Computed values

DFT (PBEsol) gives Mn₂CuBe₆ (No. 164) (remark: the magnetic order is undecided) a net moment of 0.3 μB/atom. r2SCAN+U predicts that Cr₂VO₇ (No. 2) has a density of 3.32 g/cm³ and an energy above competing phases of -10 meV/atom. r2SCAN meta-GGA gives CuSi₄P₃ (No. 9) an energy of formation of -0.2 eV/atom. r2SCAN meta-GGA gives Ca₂GdRuO₆ (No. 12) a net moment of 0.0 μB/atom. r2SCAN+rVV10 gives K2Pb2Te3 (I213) a net moment of 0.0 μB/atom. HSE06 hybrid DFT predicts that MgAl₂O(BO₃)₂ (No. 163) has a net moment of 0.0 μB/atom. r2SCAN meta-GGA predicts that ScNi₂Ga (No. 225) has a shear modulus of 56.6 GPa and a Young's modulus of 150 GPa. r2SCAN meta-GGA predicts that Pd₃F₁₀ (No. 12) has a largest atomic moment of 0.63 μB, a magnetisation of 0.13 T, a size of the spin polarisation at Fermi level of 95 % and a lead of parallel spins over the best other order of 8 meV per magnetic atom. r2SCAN+rVV10 predicts that Ga₂GeO₅ (No. 58) has a density of 4.98 g/cm³, an energy above competing phases of 38 meV/atom and a cohesive energy of 5.06 eV/atom. In the lab, Ga2GeO5 (Pnnm) shows a density of 4.98 g/cm³. r2SCAN, from the elastic constants predicts that Ra₂AcBiO₆ (No. 12) has a longitudinal sound speed of a polycrystal of 4.18 km/s, a shear sound speed of a polycrystal of 2.03 km/s and a Debye temperature from the elastic constants of 255 K. r2SCAN+U+rVV10 gives Rb₃Mn₂Cl₇ (No. 139) a computed least direct gap of 4.81 eV. DFT (PBE) predicts that KAuTe (Cmcm) has an energy of formation of -0.7 eV/atom. r2SCAN meta-GGA predicts that CsPd₃Pb₅ (No. 191) has a net moment of 0.0 μB/atom. HSE06 hybrid DFT predicts that KLiB₂O₃F₂ (No. 155) has a computed band gap of 7.5 eV. HSE06 hybrid DFT gives NaCaAs (Pnma) a computed least direct gap of 1.85 eV. an optimally tuned hybrid gives Ca(ClO₄)₂·4H₂O (No. 2) a computed band gap of 10.7 eV. r2SCAN fit to orders gives Pt3VO8 (P2/m) (transition: Néel) a mean-field Néel temperature by the fit to orders of 63 K, a Curie-Weiss temperature by the fit to orders of -76 K, a magnon bandwidth by the fit to orders of 33 meV and a magnon speed by the fit to orders of 27.5 km/s. r2SCAN meta-GGA gives Na2YbCdSb2 (Pmc21) a density of 5.78 g/cm³, an energy above competing phases of -21 meV/atom and a cohesive energy of 2.45 eV/atom. r2SCAN meta-GGA gives K₂CoI₄ (No. 121) a volume of 42 Å³/atom. HSE06 hybrid DFT predicts that Ba₂MgF₆ (No. 225) has a computed least direct gap of 8.72 eV. r2SCAN+rVV10 predicts that Cu₂HgSnTe₄ (No. 121) has a bulk modulus of 52 GPa. r2SCAN meta-GGA gives ZnMnTaVO6 (R3) a volume of 11 Å³/atom. r2SCAN meta-GGA gives Th3NiPd2 (Cmcm) an energy of formation of -0.6 eV/atom. HSE06 hybrid DFT predicts that BaLuCuSe₃ (No. 63) has a computed least direct gap of 2.12 eV and a density of 6.68 g/cm³.